Within MACE-MPA-0 (machine-learned potential), Nb4TaVC2N4 in Cm, No. 8 is found to have a formation enthalpy of -0.74 eV per atom.